Simulation summary

With DFT (PBEsol), we obtain for potassium substituting for strontium (next to 4 Rh and 4 Si) in tetragonal Rh2Sr2GeSi (space group P4mm) (1 of 8 replaced) an a of 4.098 Å, a c-axis length of 8.551 Å, an average distance from the impurity site to the 8 nearest atoms of 3.433 Å and a relative change in volume per atom of 1.449 %. Calculations on gadolinium substituting for tantalum (site 1 of 2) in 4Hb-tantalum(IV) sulfide (1 of 12 replaced) with HISS yield a M_tot per cell of 1.961 Bohr magnetons and a highest spin magnetic moment among all atomic sites of 7.024 Bohr magnetons. With DFT (PBEsol), we obtain for selenium substituting for tellurium in a sheet of ZrTeHI (1 of 9 replaced) (remark: doubtful) a conduction band minimum below the vacuum level of 2.72 eV. With HSE06 hybrid DFT, we obtain for a neutral scandium vacancy defect in tetragonal MoSc2O6 (space group P4_2/mnm) (36-atom simulation cell) (remark: doubtful) a calculated largest energy gap near the Fermi level of 1.865 eV.